According to PBEsol, a zinc dopant on a germanium site (6-fold site) in orthorhombic CaGe2O5 (1 in 8) has a net spin moment of the cell of 2 μB and a largest spin moment on one atom of 0.343 μB.